First-principles data

We ran r2SCAN on Nb6 Ni1 V1 [I4/mmm] and found that its d_NN(Nb–Ni) is 2.75 Å, its d_NN(Nb–V) is 2.75 Å and its distance between nearest niobium atoms is 2.79 Å.
We ran r2SCAN on Ca2 La1 Rh9 [R3̄m] and found that its absorptive part of the interband relative permittivity at 0.5 eV is 122, its absorptive part of the interband relative permittivity at 0.75 eV is 72, its absorptive part of the interband relative permittivity at 1 eV is 58, its absorptive part of the interband relative permittivity at 1.25 eV is 44, its absorptive part of the interband relative permittivity at 1.5 eV is 36 and its absorptive part of the interband relative permittivity at 2 eV is 27.
We ran r2SCAN on Gd2 Hf1 N3 [P3̄m1] and found that its λ_dip (reflectance) is 600 nm and its dip reflectivity R_dip is 6 %.
When Cu6 S8 Sn1 W1 [P4̄m2] is calculated with r2SCAN, the λ_dip (reflectance) is 600 nm and the dip reflectivity R_dip is 35 %.
When Ga1 In1 Mg5 [P4/mmm] is calculated with r2SCAN, the DOS at the Fermi level is 0.30 per eV per atom.
We ran HSE06 on Ca3YSc3Te8 [R-3m] and found that its calculated energy gap including spin-orbit interaction is 0.00 eV.
When F1 Rh1 Se1 [C2/m] is calculated with r²SCAN+rVV10, the stiffness coefficient c44 is 41.3 GPa, the stiffness coefficient c55 is 31.2 GPa, the stiffness coefficient c66 is 17.6 GPa, the stiffness coefficient c15 is -21.1 GPa, the stiffness coefficient c25 is -5.6 GPa and the stiffness coefficient c35 is -27.8 GPa.
When As1 Ba4 I5 [C2/m] is calculated with r²SCAN+rVV10, the formation energy from the elements is -1.9 eV per atom.
We ran r²SCAN with spin–orbit coupling on Cs2Ca2BiSb [P4mm] and found that its spin-orbit-induced spin splitting in the valence band is 0.00 meV and its spin-splitting energy ΔE (CB) is 0.00 meV.
When Mo4 Nb5 Ta2 [C2/m] is calculated with r2SCAN, the Ta-5d N(E_F) per eV per Ta atom is 0.53, the Nb-4d N(E_F) per eV per Nb atom is 0.72 and the Mo-4d N(E_F) per eV per Mo atom is 0.64.
We ran r2SCAN on Bi7 Cu4 S12 [C2/m] and found that its d_NN(Cu–S) is 2.22 Å and its d_NN(Bi–S) is 2.60 Å.
We ran r²SCAN+U on Ag1 Ca1 Cr1 F6 [P3̄1c] and found that its m(Cr) is 2.41 μB.